DFT results

PBEsol on HSE06 geometries run on hexagonal germanium dioxide, F–vacancy complex (F_O–V_Ge), charge 0, spin 1/2, about C1 symmetry, nucleus: Ge with 4 O at 1.74 to 1.77 Å, 1.77 Å from the atom with the most spin finished: ⁷³Ge NQCC (eQV_zz/h) = 10.1 MHz, spin-up minus spin-down electron count in the atom's Voronoi cell = -0.005 electrons
ωB97M-V//r²SCAN+rVV10 run on GaAs(110) with Ga–OH and As–H termination, one ligand per top-layer atom, etch step *Ga + *AsH + HF(g) + NH3(g) → *Ga-F + *AsH-H + NH3(g) (HF splitting its H-F bond over Ga and AsH, with NH3 as the proton's relay), cell area 1.35 nm² (remark: not checked against measurements; a better way to the gas may need less; other bonds change too; the surface is metastable, as it has a lower form) finished: reaction energy of the product desorption step = 0.65 eV
HSE06 hybrid DFT run on interstitial O near the interface of SiO2 on Si0.75Ge0.25(001) strained to Si, 1.8 Å into the Si0.75Ge0.25 from interface 1, bonded to 2 Si at charge 0, bonded to 2 Si at charge -2 (remark: one site in one model; its rebonding leaves an atom further out short of a bond; its depth differs with its charge) finished: M_tot (spin) for charge state -1 = 1 μB, shortest bond distance from the O atom, to a neighbouring Si, charge state -1 = 1.619 Å, IAO atomic charge of O for the defect in charge state -1 = -0.94 e, largest Hirshfeld atomic magnetic moment, on Si, in charge state -1 = 0.44 μB
LAK on r²SCAN geometries run on diamond (Fd-3m) with N_C defects at a concentration of 5.5×10²¹ cm⁻³ (site fraction 3.12%), neutral dopants in a periodic supercell, lattice constants fixed at the undoped r2SCAN values, 3m site symmetry, without SOC (remark: not checked against measurements; other states lie between the host-like edges) finished: calculated Δ(EC − EV) on doping for the host-like band edges = -0.163 eV
RPBE//rev-vdW-DF2 run on fragmentation of adsorbed Mo(OH)Cl4 into MoCl4 and OH adspecies on Si-terminated Mo5Si3(110) finished: activation energy from the adsorbed reactant = 0.19 eV
HSE06-D3(BJ)//r²SCAN+rVV10 run on otherwise H-passivated Si(001)-(2 × 1) surface, reaction Br* + H* → HBr(g) (recombinative desorption) at facing atoms of two dimer rows (Si-Br and Si-H), simulation cell of area 2.36 nm² (remark: not checked against measurements) finished: reaction energy ΔE with the products at infinite separation = 3.30 eV
r²SCAN+rVV10 on rev-vdW-DF2 geometries run on bare tetragonal SrTiO3(001), TiO2-ended, ordered monolayer of the thiol C8H18S (R-SH → RS* + H*, R = octyl, H* on a surface anion), 3.3 molecules per nm², 1 per cell (remark: this kind of calculation missed its lab check; such changes were mostly too negative) finished: coating-induced vacuum level shift without band bending = 0.45 eV
HSE06 on r²SCAN geometries run on amorphous gallium zinc oxide with an atomic Ga:Zn ratio of 1:1, Ga atom (bonded to 4 O; 3.85 Å from the defect) at an O vacancy holding two H (charge +2; as one H on metal and a hydroxyl; the missing O was bonded to 2 Ga and 1 Zn; nearest metals Ga at 1.7 Å, Ga at 1.9 Å, Zn at 2.3 Å, Zn at 2.7 Å and Ga at 3.4 Å) (remark: such values missed their lab check; a learned potential made the glass; the sign means little, as η is near 1) finished: ⁷¹Ga quadrupolar coupling constant C_Q = -23.3 MHz
TASK on r²SCAN geometries run on InAlP2 (P-4m2) with Te on 3.12% of the P sites (6.8×10²⁰ cm⁻³), ordered alloy, periodic array of neutral dopants, at the undoped r2SCAN lattice, no spin-orbit coupling (remark: not checked against measurements) finished: M_rms·V_cell for dopant scattering of electrons (q = 1.11 Å⁻¹, states 0.14 eV from Ec) = 120 eV Å³
HSE06 ΔSCF on r²SCAN+rVV10 geometries run on clean (100) surface of germanium with p(2×2) ordering of buckled dimers, surface Ge atom (bonded to 3 Ge, and to N of the adsorbate; 0.5 Å below the adsorbate-free surface's top heavy atom; one of 2 alike) beside intact adsorbed ZrCp(NMe2)3, 0.78 nm⁻² coverage (remark: its lab check passed, but had no case like this; a 3p hole stands in for the 3d one) finished: Ge 3d5/2 BE (vs. E_vac of the adsorbate-free surface, one-point calibration to experiment) = 34.28 eV, germanium 3d5/2 core-electron binding energy shift (ΔCEBE) from the same level in the substrate = 0.46 eV
r2SCAN meta-GGA run on amorphous Ga-Zn oxide (Ga:Zn = 5:1), Ga atom (bonded to 4 O; 2.93 Å from the defect) at an O vacancy holding one H (charge -1; as H on metal; the missing O was bonded to 3 Ga; nearest metals Ga at 1.9 Å, Ga at 2.0 Å, Ga at 2.5 Å, Ga at 2.9 Å and Zn at 3.0 Å) (remark: such values missed their lab check; a learned potential made the glass; metals trap two of the electrons; includes a lasting rearrangement of the glass) finished: ⁷¹Ga quadrupolar coupling constant C_Q = 11.6 MHz, EFG tensor asymmetry = 0.47
r2SCAN meta-GGA run on Hf at the Rh(111)/TiN(111) coincidence interface with Ti-terminated TiN, 1.00 nm² of interface per solute atom, surface cell ratio 16:13, relative rotation 13.9°, residual TiN strain -0.4% / -0.4% (remark: this method missed its lab check; an idealized interface, with no sites tried inside the TiN; the conductor would break within itself first) finished: Rice-Wang strengthening energy per solute atom (positive = strengthening, negative = embrittling), solute remaining on the TiN surface = 3.74 eV, solute-induced change in the work of separation per unit area, with the solute left on the TiN fracture surface = 0.60 J/m2
r²SCAN with HSE06 band edges + a polaron self-interaction correction run on boron nitride [F-43m], Sr substitutional on B (Sr_B) (remark: not converged with the cell's size; the host's gap may be too narrow; this method missed its lab check) finished: charge-state transition level (0/1−) referenced to the VBM = 2.30 eV, charge-state transition level (0/1−) under the CBM = 3.49 eV
r²SCAN on r²SCAN+rVV10 geometries run on (101) face of alpha-cristobalite SiO2 carrying 4.9 hydroxyls per square nanometre as single silanols, C atom (in C7H9O3Ru; bonded to H, 2 C and Ru; one of 2 alike) of the adsorbed product of the step O-Ru(EtCp)* + O3 → O-Ru(EtCpO3)* (earlier: Ru(EtCp)(dmpd) binds at O-H and loses dmpd as Hdmpd; dmpd = 2,4-dimethylpentadienyl), 0.61 nm⁻² coverage (remark: the product may have lower forms) finished: Bader atomic charge q(C) in the electronic ground state = -0.12 e, final-state partial charge on C from Bader analysis, including the charge of the core hole = -1.16 e, Bader electrons gained by the adsorbate upon core-hole creation (overestimates the charge transfer) = 0.19, range of initial-state C 1s core-level shifts among like atoms (max − min) = 0.14 eV
harmonic transition-state theory on rev-vdW-DF2 run on elementary step N2H4* → NH2NH* + H* on EtCp-covered Rh(111) (1.9 EtCp nm⁻²), A = 1.57 nm² (remark: this method missed its lab check on clean surfaces' barriers; any barrier to entering the layer is left out) finished: log10(sr) at 300 °C, with sr the reactive sticking coefficient without blocking by the layer = -0.5
r²SCAN ΔSCF on r²SCAN+rVV10 geometries run on bare CoSi2(111), ending in a Si-Co-Si trilayer, C atom (bonded to N and 2 C; one of 2 alike) of intact adsorbed benzotriazole, coverage 0.91 per nm² (remark: its lab check passed, but had no case like this) finished: binding energy of the C 1s photoemission line (zero at the Fermi level, calibrated using one measured line) = 286.08 eV
HSE06 on r²SCAN geometries run on InAs (F-43m) with P on 3.12% of the As sites (5.6×10²⁰ cm⁻³), periodic array of neutral dopants, at the undoped r2SCAN+rVV10 lattice, no spin-orbit coupling (remark: not checked against measurements) finished: M_rms·V_cell for dopant scattering of electrons (q = 0.90 Å⁻¹, states 1.27 eV from Ec) = 17 eV Å³
optB86b-vdW on r²SCAN geometries run on ZrSi2 [Cmcm], Bi migration by the vacancy mechanism, on Si's site, paired with a vacancy of Si, axes c < a < b (remark: not checked against measurements; activation energies built on it missed their lab check) finished: energy barrier for migration parallel to [100] = 0.97 eV, in-plane (010) migration barrier, upper bound = 0.99 eV, Em (3D), upper bound = 2.71 eV, highest transition-state energy among the impurity hops, referenced to the ground-state impurity–vacancy complex = 0.37 eV
r2SCAN meta-GGA run on luzonite Ga0.75Al0.25As, K interstitial defect (K_i), alloy with an ordered atomic arrangement finished: distance between K and its nearest neighbor Ga in the +1 charge state = 2.71 Å
r2SCAN meta-GGA run on an extra Ag atom in amorphous ZrSiO4, charge -1, Fermi level at mid-gap, mean over cells' lowest sites (remark: not checked against measurements; a learned potential made the glass) finished: solution energy relative to bulk Ag = 3.43 eV, solution energy with a gas-phase Ag atom as reference = 0.56 eV
r2SCAN meta-GGA run on TiO2 [P42/mnm], rutile-type structure, in tension along [001], other stresses relaxed (remark: not checked against measurements; approximate; only a few wavevectors were tested) finished: soft-phonon-limited theoretical strength (true stress) = 3.24 GPa, tensile engineering strain at first instability = 0.83 %
r2SCAN meta-GGA run on amorphous indium gallium oxide with an atomic In:Ga ratio of 2:1, O atom (neighbours Ga at 1.97 Å (which has 4 O), Ga at 2.10 Å (5 O), In at 2.12 Å (6 O), In at 2.23 Å (7 O); 1.89 Å from the defect) at an O vacancy (charge +2; the missing O was bonded to 2 In and 1 Ga; nearest metals Ga at 2.0 Å, In at 2.3 Å, In at 2.5 Å, Ga at 2.7 Å and In at 3.0 Å) (remark: not checked against measurements; a learned potential made the glass; without the cell's charged background, about 0.2 eV higher per unit of positive charge; with the core hole its sign may differ) finished: O 1s binding energy shift in the initial-state approximation, relative to the O mean in the pristine film = 0.74 eV, O 1s binding energy shift in the initial-state approximation, relative to the same atom without the defect = 1.10 eV
optB88-vdW//rev-vdW-DF2 run on the reaction CoH(PF3)4* → Co(PF3)4* + H* on Co/Si-terminated CoSi(100) precovered with 10.2 H per nm², 1.56 nm² cell (remark: the same calculation in rev-vdW-DF2 missed its lab check on clean surfaces' barriers; the barrier may be too high, as the path starts above the reactants' lowest state; no saddle, and the path may rise further) finished: proposed-path barrier height above the adsorbed initial state = 0.54 eV, highest energy on the proposed pathway, relative to the vapour-phase reactant = -0.27 eV
PBE0-D3(BJ) on r²SCAN+rVV10 geometries run on amorphous Hf2Si2O5N2, reaction Si-N + HCl → Si-Cl + H-N of one molecule with one Si-N bond, at one 1.7 Å bond picked as typical, with the attacked Si bonded to 2 O and 2 N, and the leaving N to 3 Si at angles of 122° and 123° to the bond (remark: a learned potential made the glass; the molecule splits at another bond first) finished: calculated Γ-point band gap of the product supercell = 4.95 eV
r²SCAN+rVV10 on rev-vdW-DF2 geometries run on unfunctionalized RuO2(110), ordered monolayer of the thiol C4H10S (R-SH → RS* + H*, R = butyl, H* on a surface anion), grafting density 3.4 molecules/nm², 2 per simulation cell (remark: not checked against measurements; r2SCAN+rVV10's magnetism here may be an artefact; without spin, though the layer may be magnetic) finished: per-molecule reaction energy ΔEr (from the uncoated surface and gaseous reactant, ΔEr < 0 favorable) = -2.51 eV
r²SCAN on HSE06 geometries run on β-Ga2O3 [C2/m], Ca on Ga's site, charge +1, spin 1, on the Ga site with 6 O at a mean 2.00 Å, about C1 symmetry, nucleus: O with 3 Ga at 1.84 to 1.98 Å, 2.73 Å from the atom with the most spin (remark: in a test radical the isotropic part was over 25% off the all-electron value) finished: isotropic part of the ¹⁷O hyperfine tensor = -13.1 MHz, axial component of the ¹⁷O hyperfine tensor, (A∥ − A_iso)/2 = -11.2 MHz
rev-vdW-DF2 run on CO2 adsorbed on Ru(10-15) with a precoverage of 8.9 CO nm⁻², A = 1.35 nm² (remark: the layer rearranges into a higher form than its reference, and a lower one may exist; the search may have missed a lower arrangement of the layer) finished: shortest interfacial O–Ru bond, adsorbate O to surface Ru = 2.11 Å, shortest interfacial C–Ru bond, adsorbate C to surface Ru = 2.10 Å, maximum O–C bond distance in the adsorbate = 1.33 Å
r2SCAN meta-GGA run on amorphous gallium zinc oxide with an atomic Ga:Zn ratio of 2:1, Zn atom (bonded to 5 O; 3.01 Å from the defect) at interstitial H (charge -1; as a hydroxyl; nearest metals Ga at 2.4 Å, Ga at 2.5 Å, Ga at 2.6 Å, Ga at 2.8 Å and Zn at 3.0 Å) (remark: such values missed their lab check; a learned potential made the glass; metals trap two of the electrons; includes a lasting rearrangement of the glass) finished: ⁶⁷Zn C_Q = 14.5 MHz, EFG tensor asymmetry = 0.71
r2SCAN meta-GGA run on amorphous indium gallium oxide with an atomic In:Ga ratio of 1:2, O atom (bonded to 2 In and 1 Ga; 3.78 Å from the defect) at an O vacancy (charge +2; the missing O was bonded to 2 In and 1 Ga; nearest metals In at 2.2 Å, In at 2.3 Å, Ga at 2.8 Å, Ga at 3.3 Å and Ga at 3.5 Å) (remark: not checked against measurements; a learned potential made the glass; includes a lasting rearrangement of the glass; without the cell's charged background, about 0.2 eV higher per unit of positive charge; with the core hole its sign may differ) finished: O 1s binding energy shift in the initial-state approximation, relative to the O mean in the pristine film = -0.57 eV, O 1s binding energy shift in the initial-state approximation, relative to the same atom without the defect = 0.06 eV
r²SCAN+rVV10 run on amorphous InGaZnO4 with 6.9 OH groups per square nanometer, reaction O-SiH2Cl* + H2O → O-SiH2(OH)* + HCl (co-reactant's ligand exchange; following O-H* + SiH2Cl2 → O-SiH2Cl* + HCl; the grafted Si is bonded to one O of the surface), surface supercell of 1.16 nm² (remark: one patch of a glass that a learned potential made; other bonds change too; the saddle covers only part of the step) finished: zero-point correction to Ea from the adsorbed state = 0.02 eV, zero-point vibrational energy (ZPVE) correction to the TS energy, relative to the separated reactants = 0.13 eV
HSE06 hybrid DFT run on indium nitride, As substitutional on N (As_N), uncharged finished: distance between As and its 3 nearest In neighbours = 2.46 Å, radial force constant kr between As and each of its 3 nearest In neighbours = 10.0 eV/Å², distance between As and its 4th closest In neighbour = 2.49 Å, k_stretch(As–In) for the 4th nearest In = 8.8 eV/Å²
B3LYP-D4/C-PCM run on first TS of the aqueous Si(OH)F2-GeH3 + HF reaction (Si-Ge bond breaking, cluster model of SiGe), 3 further explicit waters, etchant at 1 mol/L, associative path; at this point: Si-F forms and 2 H transfers finished: Si–Ge(leaving group) distance = 2.372 Å, imaginary-mode frequency νi (magnitude) = 204 cm⁻¹, Si-F distance (forming bond) = 2.286 Å, attack angle relative to the bond to the leaving group = 79 deg